formula  system  functional  remark  result
disordered RuO2 layer on Ru(0001), with 3.8 OH per nm² (a model of ruthenium's native oxide)  reaction Hf(MeCp)2Me2 → Hf(MeCp)2Me* + Me* (Hf(MeCp)2Me2 = dimethylbis(methylcyclopentadienyl)hafnium), 1.57 nm² cell  rev-vdW-DF2//r2SCAN+rVV10  not checked against measurements; its electronic state is in doubt; one patch of a glass that a learned potential made  ΔE, separated reactants → adsorbed products -2.28 eV
bare TiN(100)  MoCl5 adsorbed on a full inhibitor layer of diethyl sulfide (bound by Et2S → C2H5S* + C2H5*; 2.2 per nm²), 1.78 nm² cell  r2SCAN+rVV10  -  closest Mo···S contact, Mo of the molecule to S of an inhibitor 2.52 Å; shortest adsorbate–surface Cl–Ti distance (Cl of the adsorbate, Ti of the surface) 2.42 Å; vertical position of the precursor's Mo atom relative to the topmost non-hydrogen atom of the unperturbed layer, positive above -0.3 Å; net QTAIM (Bader) charge of the adsorbed species -1.14 e
bare Cu(111)  (tert-butylimido)tris(dimethylamido)tantalum adsorbed on a full inhibitor layer of aniline (bound by aniline → C6H6N* + ½ H2; 5.4 per nm²), less one molecule per cell,, 1.48 nm² cell  transition-state theory on r2SCAN+rVV10  not checked against measurements; with estimated vibrations  150 °C rate constant for desorption as the intact molecule, as log10(k/s⁻¹) 12.7
H-terminated Si0.5Ge0.5(100)-(2×1) (one H per dimer atom)  MoO2Cl2 adsorbed, 1.22 nm² supercell  HSE06-D3(BJ)//r2SCAN+rVV10  not checked against measurements; one random arrangement of the alloy  adsorption energy for molecular (undissociated) adsorption, negative if favorable -0.67 eV
rutile SnO2(110) bearing 4.7 on-top (terminal) OH and 4.7 bridging OH per square nanometre  reaction O-H* + HfCp(NMe2)3 → O-Hf(NMe2)3* + CpH (with further changes of bonds; HfCp(NMe2)3 = (cyclopentadienyl)tris(dimethylamido)hafnium), 1.29 nm² supercell  r2SCAN+rVV10  not checked against measurements; sensitive to the slab's thickness; the gaseous product is hardly bound there  ΔE, separated reactants → adsorbed products 0.06 eV
hydroxylated wurtzite ZnO(0001), with 5.6 bridging OH per nm²  reaction O-H* + HfCp(NMe2)3 → O-Hf(C5H5)(NMe2)2* + HNMe2 (HfCp(NMe2)3 = (cyclopentadienyl)tris(dimethylamido)hafnium), 1.08 nm² cell  rev-vdW-DF2//r2SCAN+rVV10  not checked against measurements; other bonds change too; the polar slab has an unscreened field  ΔE, separated reactants → adsorbed products -2.26 eV; reaction energy from the separated reactants to the separated products -1.99 eV; energy of desorption of the volatile product 0.27 eV
clean (0001) facet of Ru  reaction Hf(NMe2)4 → C8H23HfN4* + H* (by C-H scission; Hf(NMe2)4 = tetrakis(dimethylamido)hafnium) at a full inhibitor layer of (dimethylamino)dimethyl(octyl)silane (bound by SiMe2(nOct)(NMe2) → SiC12H28N* + ½ H2; 1.9 per nm²), lateral cell area 1.57 nm², under 10 Pa of gas  transition-state theory on r2SCAN+rVV10  not checked against measurements; may include the layer's own decomposition; with estimated vibrations  log10 of the pre-exponential factor for the reaction from the adsorbed state in s⁻¹ at 250 °C 8.6
amorphous Ta2O5 with 4.7×10¹⁴ OH/cm²  reaction [C4H10O3P]* + Ru(tmm)(CO)3 → [C4H10O3P]Ru(tmm)(CO)2* + CO (Ru(tmm)(CO)3 = tricarbonyl(trimethylenemethane)ruthenium) at a full inhibitor layer of butylphosphonic acid (bound by BuPO3H2 + OH* → PC4H10O3* + H2O; 4.7 per nm²), 1.27 nm² supercell  optB88-vdW//r2SCAN+rVV10  not checked against measurements; a higher saddle may lie on the way; from a constrained structure, not a true saddle; one patch of a glass that a learned potential made; the slab has a lower form  transition-state level, with the zero of energy at the separated reactants 2.04 eV; activation energy from the adsorbed state 2.76 eV